[revPBE+D3(BJ)] Sb2Te3 (R-3m), neutral Te-on-Sb antisite, under -1% of biaxial strain in the (0001) plane, 35-atom cell: computed energy of the lowest unoccupied state relative to the highest occupied state = 0.000 eV
[DFT (PBEsol)] rhombohedral Al₆C₃N₂ (R3̄m, no. 166), S-for-N substitution (S_N), sublattice concentration 1/6: computed energy of the lowest unoccupied state relative to the highest occupied state = 0.000 eV
[DFT (PBEsol)] ZrSiS (P4/nmm), Se substituting for S, 1 in 8: computed energy of the lowest unoccupied state relative to the highest occupied state = 0.000 eV
[WC] Ga2AlSb3 (P3m1): computed energy of the lowest unoccupied state relative to the highest occupied state = 0.018 eV